Simulation summary

clean (110) surface of molybdenum, Mo(CO)6 adsorbed on a full inhibitor layer of C6H6 (bound by C6H6 → C6H5* + ½ H2; 2.6 per nm²), less one molecule per cell,, surface cell area 1.54 nm² / rev-vdW-DF2//r2SCAN+rVV10 (remark: not checked against measurements; the adsorbed molecule has taken so much charge that it has all but reacted) / adsorption energy of the intact molecule, negative when bound -4.29 eV
the gas-phase dissociative ionization e⁻ + ZnMe2(thf) → ZnMe2 + THF⁺ + 2 e⁻, thf: tetrahydrofuran / r2SCAN-D4//ωB97X-D3(BJ) (remark: not checked against measurements) / thermochemical reaction threshold ΔE(0 K) 9.20 eV
CH3C(CH3)N adsorbed on Co(0001) / rev-vdW-DF2 / smallest bond length between C of the adsorbate and Co of the surface 2.33 Å / smallest bond length between N of the adsorbate and Co of the surface 1.88 Å / C–C bond length in the adsorbate 1.51 Å / d_C–N of the adsorbed species 1.33 Å
bare RuAl(110) surface, surface Ru atom (bonded to H, 6 Al and 4 Ru, and to C of the adsorbate; 0.1 Å above the adsorbate-free surface's top heavy atom) beside reacted SiMe3F (split into C2H6FSi (on Ru) and CH3 (on Ru)), coverage 1.00 × 10¹⁴ cm⁻² / r2SCAN ΔSCF on r2SCAN+rVV10 geometries (remark: its lab check passed, but had no case like this; other products may be lower) / Ru 3d5/2 relative binding energy (substrate line set to zero) 0.18 eV / Ru 3d5/2 initial-state shift vs. the substrate line 0.25 eV / final-state component of the Ru 3d5/2 CLS (referenced to the substrate line) -0.07 eV